Sr2Mn3O8 [C2/m] by r2SCAN+U -> average phonon frequency of the Sr atoms 153 cm^-1, average phonon frequency of the Mn atoms 331 cm^-1, average phonon frequency of the O atoms 452 cm^-1
Gd2VO4(AsO4) [I-4m2] by r²SCAN -> average phonon frequency of the Gd atoms 137 cm^-1, average phonon frequency of the V atoms 432 cm^-1, average phonon frequency of the As atoms 338 cm^-1, average phonon frequency of the O atoms 440 cm^-1